Task: estimate the HSE result for a Pᵢ center in hafnon (hafnium silicate) (atoms exchanged with reservoirs of the pure elements) (remark: a lower state may be missing; an unsure finite-size correction; not checked against measurements).
Answer: ΔEf(q = +5) with the Fermi energy at the VBM -9.72 eV

Task: estimate the transition-state theory on r²SCAN+rVV10 result for the reaction [C2H5S]* + MoO2Cl2 → Cl* + [C2H5S]MoO2Cl at a full inhibitor layer of ethanethiol (bound by EtSH + OH* → C2H5S* + H2O; 4.5 per nm²), less one molecule per cell, on a-Al₂O₃ slab with 7.2 surface OH per nm² (1.11 nm² supercell, gas pressure 10 Pa) (remark: not checked against measurements; one patch of a glass that a learned potential made; the slab has a lower form; with estimated vibrations).
Answer: log10 of the attempt frequency for reaction from the adsorbed state in s⁻¹ at 400 °C 12.5 and common logarithm of the forward reaction rate coefficient (per second, from the adsorbed state) at 400 °C 7.1

Q: What does ωB97X-D3(BJ) give for the product complex of the gas-phase reaction Si(OCH3)3(CH2CH2CH3) + B(OH)(OSiH3)2 → Si(OCH3)2(CH2CH2CH3)(OB(OSiH3)2) + CH3OH (singlet; second reactant: a molecular model of boron's hydroxyl; surface modeled: silica)?
A: The r(H–O) for the bond made in the reaction is 0.97 angstrom and the Mayer bond order for the hydrogen–oxygen bond established in the course of the reaction is 0.94.

Task: estimate the optB88-vdW//rev-vdW-DF2 result for the reaction Ru(cymene)(chd)* → Ru(cyclo[CH2CHCHCHCHCH])(cymene)* + H* on Ru(10-11) (chd: 1,3-cyclohexadiene, cymene: p-cymene) (remark: this method puts whole depositions too far uphill).
Answer: ΔEr (each adsorbed species calculated separately) -3.17 eV

Q: What does DD-PBE0 on HSE06 geometries give for a vacancy of O next to a vacancy of O in Si2N2O (Cmc21) (charge +1, spin 1/2, about Cs symmetry, nucleus: Si with 1 O at 1.63 Å and 3 N at 1.72 to 1.75 Å, 2.99 Å from the atom with the most spin, mean of 2 alike) (remark: this charge is never the stable one)?
A: The Voronoi atomic spin population ρ is 0.004 electrons.

Q: What does r²SCAN give for AuLa₂ (Pnma, orthorhombic) (r2SCAN cell and atomic positions, with c > a > b)?
A: The average carrier speed at the Fermi level is 3.38 ×10⁵ m/s.

Task: estimate the r²SCAN on r²SCAN+rVV10 geometries result for an N atom (in C11H24N3Zr; bonded to H, 2 C and Zr; donating an H bond to O) of reacted ZrCp(NMe2)3 (turned into C11H24N3Zr (with H from the slab, on Ga and O)) on amorphous InGaZnO₄ surface with OH at an areal density of 6.9 nm⁻² (adsorption density 0.86 nm⁻²) (remark: one small patch, and a learned potential made the glass; the surface is metastable, as it has a lower form; other products may be lower).
Answer: initial-state Bader charge of N (no core hole) -1.26 e, final-state Bader charge of N, including the core-hole charge -1.22 e and Bader electron gain ΔN of the adsorbate in response to core ionization (overestimates the transferred charge) 0.13

Task: estimate the HSE result for t-Hf₀.₅Zr₀.₅O₂:Ho (P42/nmc) with 6.25% Ho on the cation sublattice and 1.56% charge-compensating V_O on the O sublattice (fully relaxed Hf₁₅Zr₁₅Ho₂O₆₃ supercell, one special quasi-random structure) (remark: not checked against measurements).
Answer: mean optical dielectric constant 4.55

Task: estimate the r²SCAN+rVV10 result for a C atom (bonded to 3 H and C; one of 2 alike) of gaseous isopropoxodimethylaluminium (AlMe2(OiPr)) (isolated gas-phase molecule).
Answer: length of the C–H bond 1.09 angstrom and d_C-C 1.52 angstrom

Q: What does harmonic transition-state theory on RPBE//rev-vdW-DF2 give for H loss from CH₂NH₂* to give CH₂NH* and H* on the Si-terminated (210) facet of TiSi (axis convention b < c < a)?
A: The log10(kf/s⁻¹) at 200 °C is 3.8, the log10(kf/s⁻¹) at 300 °C is 5.4, the log10(kf/s⁻¹) at 400 °C is 6.6 and the lg(k_rev/s⁻¹) at 300 °C, site-normalised, unit coverages is 6.3.

Q: What does LAK on r²SCAN geometries give for an O atom (bonded to 2 Ga and 1 Zn at 1.79 to 1.96 Å) in a-InGaZnO (In:Ga:Zn = 1:2:1) (melt-quench model no. 4, without defects) (remark: such values missed their lab check; a learned potential made the glass)?
A: The ¹⁷O quadrupole coupling constant (C_Q) is 4.47 MHz.

Q: What does HSE06 (relaxed in HSE06) give for interstitial H in amorphous In-Sn oxide (In:Sn = 9:1) (153-atom sample no. 5, Fermi level at the conduction band minimum, against ½H2) (remark: a learned potential made the glass; the activation energy is too high, to judge by measurements)?
A: The sum of the lowest formation energy and the long-range migration barrier, charge +1 is -0.35 eV.

Task: estimate the r²SCAN-D4//PBE0-D3(BJ) result for the gas-phase reaction Mn(iPrCp)2 → Mn(iPrCp) + iPrCp (remark: not checked against measurements; the functionals disagree widely; a ground state's spin is unsure).
Answer: BDE at 298 K 294.3 kJ/mol

Task: estimate the ωB97M-V/SMD//B3LYP-D4 with 12 explicit outer waters result for the aqueous equilibrium [Sc(H2O)7]³⁺ + F⁻ ⇌ [ScF(H2O)5]²⁺ + 2 H2O (remark: this method missed its lab check; the method's mean absolute error on like measurements is 1.8 log units).
Answer: log K for binding at 25 °C 5.4 and ΔrG⦵(25 °C) -30.9 kJ/mol

Task: estimate the RPBE//rev-vdW-DF2 result for the decomposition of surface-bound SiF₂CH₃ to surface-bound CH₃ and SiF₂ on silicon-terminated tetragonal MoSi₂(112) (remark: not checked against measurements).
Answer: ΔEr (each adsorbed species calculated separately) 0.13 eV

Q: What does transition-state theory on rev-vdW-DF2//r²SCAN+rVV10 give for the reaction HfCl4 → HfCl3* + Cl* at a full inhibitor layer of acetic acid (bound by AcOH + OH* → C2H3O2* + H2O; 5.7 per nm²) on (0001) surface of wurtzite CoO bearing 5.7 bridging OH groups per square nanometre, representing cobalt native oxide (1.40 nm² supercell, gas pressure 10 Pa) (remark: not checked against measurements; an unconfirmed saddle; in the adsorbed product the ligand only bridges to the surface; the product can fall back, so it assumes a further step that takes 1 s; this method nearly closes the oxide's gap; with estimated vibrations)?
A: The log10 of the net rate per site in s⁻¹ at 150 °C, ignoring competing reactions is -23.3, the log10 of the net rate per site in s⁻¹ at 250 °C, ignoring competing reactions is -21.3 and the log10 of the net rate per site in s⁻¹ at 350 °C, ignoring competing reactions is -19.9.

Q: What does HSE give for a Ni_{C} center in 4H-silicon carbide (P6₃mc, hexagonal) (Wyckoff 2a site, 4-fold coordinated by Si, mean neighbour distance 1.89 Å)?
A: The Ni–Si nearest-neighbour bond length for charge -1 is 2.05 angstrom, the Ni off-site displacement, q = -1 is 0.28 angstrom, the Ni–Si nearest-neighbour bond length for charge -2 is 2.02 angstrom and the Ni off-site displacement, q = -2 is 0.32 angstrom.

Q: What does ωB97M-V//ωB97X-D3(BJ) give for gaseous AlMe3(SMe2) (name: (dimethyl sulfide)trimethylaluminium)?
A: The change in cation energy upon geometry optimization from the neutral structure is -0.99 eV.

Q: What does ωB97M(2)//PBE0-D3(BJ) give for the gas-phase reaction Hf(OtBu)4 + HF → HfF(OtBu)3 + tBuOH (remark: not checked against measurements; the saddle lies below the separated products; the reactants first form a complex; the barrier from the reactants' complex may be much higher)?
A: The single-step enthalpy of the transition state relative to separated reactants at 298 K is -45.0 kJ/mol.

Q: What does RPBE ΔSCF on r²SCAN+rVV10 geometries give for a C atom (in C14H17Ru; bonded to 3 H and C) of the adsorbed product of the step Ru(EtCp)2 → C14H17Ru* + H* (Ru(EtCp)2 dissociates at a C-H bond of an ethyl's CH3) on Ir(111)-(2×2)-O (θ = 1/4, fcc sites) (adsorption density 0.98 nm⁻²) (remark: its lab check passed, but had no case like this; the product may have lower forms)?
A: The C 1s binding energy (referenced to the Fermi level, calibrated to one measured line) is 284.29 eV.

Q: What does PBE0-D3(BJ)/SMD//B3LYP-D4 give for the aqueous oxidation of the Si-Si bond of Si(OSiH3)(SiH3)(OH)-SiH3 (a cluster model of silicon with oxygen) by HO2⁻ (3 additional explicit water molecules, 1 M etchant, stepwise oxidation) (remark: this method missed its lab check)?
A: The ΔGRC relative to isolated reactants (T = 25 °C) is -19.5 kJ/mol, the G_rel of the 1st TS (forming Si–O bond, 25 °C, zero at separated reactants) is 18.2 kJ/mol, the ΔG of the adduct intermediate with respect to the separate reactants at 25 °C is -2.5 kJ/mol, the second transition-state free energy at 25 °C for silicon–oxygen bond formation with hydrogen transfer and cleavage of the Si–Si and O–O bonds, referenced to infinitely separated reactants is 7.1 kJ/mol and the ΔGPC relative to isolated reactants (T = 25 °C) is -541.5 kJ/mol.

Task: estimate the r²SCAN-D4//ωB97X-D3(BJ) result for the gas-phase dissociative ionization e⁻ + Si(OMe)3(OEt) → Si(OMe)2(OEt) + OCH3⁺ (rearranged) + 2 e⁻ (remark: not checked against measurements).
Answer: 0 K thermochemical threshold energy 12.40 eV

Task: estimate the optB88-vdW//rev-vdW-DF2 result for the reaction CH2CH* + O* → CH2C* + OH* on W(110) (remark: the same calculation in rev-vdW-DF2 missed its lab check).
Answer: activation barrier from reactants adsorbed at infinite separation 1.69 eV

Task: estimate the ωB97M-V/SMD//B3LYP-D4 result for the fourth intermediate in the aqueous cleavage of the Ge-O bond of GeF3-OGe(OH)3 (a cluster model of GeO2) by HF (3 further explicit waters, etchant at 1 mol/L, associative path; at this point: adduct).
Answer: WBI of the Ge–O bond to the leaving group 0.32, net atomic charge of the germanium centre from intrinsic atomic orbitals 1.85 e and leaving-oxygen IAO charge -0.77 e

Q: What does r²SCAN + T-matrix and Boltzmann transport give for an O_{N} center in β-silicon nitride (N site at Wyckoff 2c (3-fold axis), q = -1, without phonon–carrier scattering, orientational average) (remark: this method missed its lab check on dopants that give free carriers; the defect's scattering is probably a little low; this method makes the pure crystal's conductivity far too high)?
A: The kL (300 K, defect conc. 1e17 cm⁻³) is 205 W m-1 K-1, the lattice thermal conductivity (LTC) with 1 × 10^18 defects/cm^3 at T = 300 K is 202 W m-1 K-1, the lattice thermal conductivity at 300 K for a defect concentration of 1 × 10¹⁹ cm⁻³ is 182 W m-1 K-1, the kph (300 K, defect conc. 1e20 cm⁻³) is 113 W m-1 K-1 and the κph (T = 300 K, n_def = 1 × 10²¹ cm⁻³) is 48.3 W m-1 K-1.

Task: estimate the r²SCAN result for Hg₂AsF₆ (C2/m, monoclinic) (relaxed using the r2SCAN functional, a the shortest axis and b the longest) (remark: without dispersion, so weakly bound layers or chains may lie too far apart).
Answer: ρ·λ (constant-MFP model, with ρ taken as 3/Tr σ) 55.3 ×10⁻¹⁶ Ω m²

Q: What does harmonic transition-state theory on rev-vdW-DF2 give for the elementary step SiHCl₂* + * → SiCl₂* + H* on Ni(111) (remark: this method missed its lab check on barriers; the saddle is mainly another motion than the bond's breaking)?
A: The log10(kf/s⁻¹) at 200 °C is 11.9, the log10(kf/s⁻¹) at 300 °C is 12.0, the log10(kf/s⁻¹) at 400 °C is 12.1 and the lg(k_rev/s⁻¹) at 300 °C, site-normalised, unit coverages is 6.2.

Task: estimate the HSE06 on r²SCAN geometries result for As-substituted 3C-SiC (F-43m) at a doping level of 1.8×10²¹ atoms/cm³ (3.7% of C lattice positions) (neutral dopants arranged periodically, fixed undoped r2SCAN cell, without spin-orbit interaction) (remark: not checked against measurements).
Answer: EV(doped) − EV(undoped) with the host cores aligned 0.139 eV, retained spectral weight at the valence band maximum (VBM) 80 %, As character of the VBM 14 %, CBM energy of the doped crystal relative to the pristine CBM, after alignment at the host cores -0.206 eV, Bloch spectral weight of the CB edge 98 % and projection of the CBM state onto As 3.1 %

Task: estimate the HISS result for substitutional nitrogen (N_O) with additional hydrogen near the a-HfO₂/a-InGa₃Zn₂O₈ heterointerface (z = 6.4 Å into amorphous InGa₃Zn₂O₈, with z = 0 at interface 1) (remark: one site in one model; a metastable level in HSE06; the passivant doesn't stay bonded at the defect; includes a wider rearrangement of the stack; its depth differs with its charge; the same calculation in HSE06 missed its lab check).
Answer: +2/+1 trap level above the valence band edge of amorphous InGa₃Zn₂O₈ 2.19 eV

Task: estimate the PBEsol on r²SCAN geometries result for Na diffusion via vacancies in tungsten disilicide (I4/mmm, tetragonal) (on the Si sublattice, in a pair with one Si vacancy) (remark: not checked against measurements; activation energies built on it missed their lab check).
Answer: migration energy in the (001) plane 0.99 eV, Em (3D), upper bound 1.78 eV and highest saddle-point energy for solute jumps, relative to the most stable solute–vacancy pair 0.23 eV

Task: estimate the r²SCAN-D4//ωB97X-D3(BJ) result for the gas-phase dissociative electron attachment e⁻ + TaH2F3 → TaH2F2⁻ + F (remark: not checked against measurements; a ground state's spin is unsure).
Answer: 0 K thermochemical threshold energy 5.34 eV

Q: What does HSE give for Zn₂Ca (Imma, orthorhombic) (r2SCAN-optimized geometry with lattice parameters a < b < c)?
A: The product of bulk resistivity and electron mean free path for current along a, with constant mean free path is 13.6 ×10⁻¹⁶ Ω m², the (ρ₀λ)_b, constant mean free path is 16.4 ×10⁻¹⁶ Ω m², the ρ₀λ product along c (constant mean free path approximation) is 14.4 ×10⁻¹⁶ Ω m² and the ρ·λ (constant-MFP model, with ρ taken as 3/Tr σ) is 14.7 ×10⁻¹⁶ Ω m².